Crystal & Space group & Theory & Remark & Formation energy referenced to the P4/mmm phases of CoPd$_2$Al$_3$ and RuPd$_2$Al$_3$ [meV per atom] \\
\hline
tetragonal Al$_6$Pd$_4$RuCo & I4/mmm & HISS & doubtful: the cell and its end members may not have kept one structure & 54.22 \\